Simulation summary

Crystal & Symmetry & System & Functional & Result \\
\hline
tetragonal Cu$_{4}$CaP$_{2}$ & P4$_{2}$/mnm & - & rev-vdW-DF2 & density of states within about 0.4 eV of the Fermi level 0.206 states/eV per atom \\
WPd2Cu & Fmmm & - & optB86b-vdW & density of states within about 0.4 eV of the Fermi level 0.772 states/eV per atom \\
CoIrAl & F-43m & spins parallel & PBEsol+SOC & density of states within about 0.4 eV of the Fermi level 0.780 states/eV per atom; largest spin moment on one atom 1.749 μB; largest orbital moment on one atom, in size 0.127 μB \\
orthorhombic Pd$_{5}$Ni$_{5}$Fe$_{2}$ & Pmm2 & Pmm2 atomic arrangement with 67% mixed pairs & PBEsol & density of states within about 0.4 eV of the Fermi level 0.985 states/eV per atom; spin polarisation near the Fermi level -56.58 %; largest spin moment on one atom 3.087 μB; energy relative to the Pmmm order with 67% unlike pairs 2.363 meV/atom \\